Task: estimate the HSE06 result for an O vacancy with added 2 H near the interface of amorphous Al2O3 on ZnO(11-20) (0.5 Å into the ZnO from interface 1) (remark: one site in one model; shallow levels aren't counted; the passivant doesn't stay bonded at the defect; a nearby site is lower; a lower state of another sort isn't counted).
Answer: lowest-energy charge state with the Fermi level at the ZnO valence band edge 4 e and thermodynamically stable charge state at E_F = E_CBM in ZnO 2 e